Calculated properties

With DFT-r2SCAN, we obtain for Co4Ni8Cu in C2/m a Cu local moment of 0.04 Bohr magnetons.
With DFT-r2SCAN, we obtain for V2Ru3In in P4/mmm a V local moment of 0.42 Bohr magnetons.
With r2SCAN+U+rVV10, we obtain for K3Na3VCl8 in R-3m, #166 a V local moment of 2.54 Bohr magnetons.
Calculations on La3Ni2Pt7 in R-3m, #166 with DFT-r2SCAN yield a Ni local moment of 0.59 Bohr magnetons.